{"compound": "AlInSe2", "space_group": "P4/mmm", "system": "1 + 1 superlattice", "method": "MACE-MPA-0 (machine-learned potential)", "G_VRH [GPa]": 20.24, "polycrystalline Young's modulus (Hill) [GPa]": 52.87, "isotropic Poisson ratio (VRH)": 0.306, "aggregate compressional wave velocity VP [km/s]": 3.695, "transverse elastic wave velocity in the polycrystal [km/s]": 1.953, "Debye temperature from elastic constants [K]": 227.1}
{"compound": "Zr6PtPd", "space_group": "#200", "method": "PET-OMat-S (machine-learned potential)", "G_VRH [GPa]": 24.29, "polycrystalline Young's modulus (Hill) [GPa]": 68.11, "elastic stiffness constant C11 [GPa]": 204.0, "elastic stiffness constant C12 [GPa]": 72.08, "elastic stiffness constant C44 [GPa]": 10.53, "isotropic Poisson ratio (VRH)": 0.402}
{"compound": "ordered Cs0.5Rb0.5CdSb", "space_group": "#99", "method": "DFT-PBEsol", "elastic stiffness constant C33 [GPa]": 25.27, "elastic stiffness constant C44 [GPa]": 6.60, "Γ-point frequency of the computational cell's topmost phonon branch [cm^-1]": 139.7, "isotropic Poisson ratio (VRH)": 0.276, "aggregate compressional wave velocity VP [km/s]": 2.463, "transverse elastic wave velocity in the polycrystal [km/s]": 1.370}
{"compound": "Co4Ni4N", "space_group": "I4/mmm", "system": "1 + 1 superlattice", "method": "HSE12s", "calculated bandgap energy [eV]": 0.00}